Simulation summary

ScPt2Si (Cmcm), r2SCAN-optimized geometry with lattice parameters a < c < b by DFT (r2SCAN) -> average Fermi velocity 6.39 ×10⁵ m/s
Ba3Al2Ge2 (Immm), r2SCAN structure, axes a < b < c by LAK -> average Fermi velocity 3.89 ×10⁵ m/s
LaIrAs (I41md), r2SCAN structure by LAK -> average Fermi velocity 4.23 ×10⁵ m/s
LaZn4 (Cmcm), r2SCAN structure, axes c < a < b by r2SCAN+SOC -> average Fermi velocity 5.24 ×10⁵ m/s
1T-Ta2CS2, r2SCAN lattice parameters and atomic positions by DFT (r2SCAN) (remark: without dispersion, so weakly bound layers or chains may lie too far apart) -> average Fermi velocity 6.66 ×10⁵ m/s
cubic Al3Zr, r2SCAN lattice parameters and atomic positions by DFT (r2SCAN) -> average Fermi velocity 9.19 ×10⁵ m/s
rock-salt NbC, r2SCAN lattice parameters and atomic positions by DFT (PBEsol) -> average Fermi velocity 8.16 ×10⁵ m/s
HfNiSi (Pnma), r2SCAN structure, axes b < a < c by DFT (r2SCAN) -> average Fermi velocity 2.91 ×10⁵ m/s
LaZn2Al2 (I4/mmm), r2SCAN lattice parameters and atomic positions by LAK -> average Fermi velocity 8.37 ×10⁵ m/s
ZrGeTe (P4/nmm), r2SCAN lattice parameters and atomic positions by LAK -> average Fermi velocity 7.69 ×10⁵ m/s
Nb3Al2C (P4132), r2SCAN lattice parameters and atomic positions by DFT (r2SCAN) -> average Fermi velocity 3.11 ×10⁵ m/s
HfPtAl (P-62m), r2SCAN lattice parameters and atomic positions by LAK -> average Fermi velocity 4.21 ×10⁵ m/s
AgBi6S9 (C2/m), r2SCAN-optimized geometry with lattice parameters b < a < c by DFT (r2SCAN) (remark: without dispersion, so weakly bound layers or chains may lie too far apart) -> average Fermi velocity 7.18 ×10⁵ m/s
MnP-type WP (Pnma), r2SCAN-optimized geometry with lattice parameters b < a < c by DFT (r2SCAN) -> average Fermi velocity 4.72 ×10⁵ m/s
MoAl5 (P6322), r2SCAN lattice parameters and atomic positions by DFT (PBEsol) -> average Fermi velocity 7.00 ×10⁵ m/s
SrTl2 (P63/mmc), r2SCAN lattice parameters and atomic positions by LAK -> average Fermi velocity 6.46 ×10⁵ m/s
TiNiGe (Pnma), r2SCAN-optimized geometry with lattice parameters b < a < c by DFT (PBEsol) -> average Fermi velocity 2.17 ×10⁵ m/s
ZrNiH (Cmcm), r2SCAN-optimized geometry with lattice parameters a < c < b by DFT (r2SCAN) -> average Fermi velocity 4.64 ×10⁵ m/s
ScRhGe (P-62m), r2SCAN lattice parameters and atomic positions by hybrid DFT (HSE06) -> average Fermi velocity 7.73 ×10⁵ m/s
YRhGa (Pnma), r2SCAN-optimized geometry with lattice parameters b < a < c by hybrid DFT (HSE06) -> average Fermi velocity 5.26 ×10⁵ m/s
TiP (P63/mmc), r2SCAN lattice parameters and atomic positions by LAK -> average Fermi velocity 3.88 ×10⁵ m/s
LuOsB2 (Pnma), r2SCAN-optimized geometry with lattice parameters b < a < c by r2SCAN+SOC -> average Fermi velocity 2.02 ×10⁵ m/s
Rh3P2 (P-4m2), r2SCAN lattice parameters and atomic positions by DFT (PBEsol) (remark: the lattice has imaginary phonons at 295 K in one or more functionals) -> average Fermi velocity 3.98 ×10⁵ m/s
YPb3 (Pm-3m), r2SCAN lattice parameters and atomic positions by r2SCAN+SOC -> average Fermi velocity 7.23 ×10⁵ m/s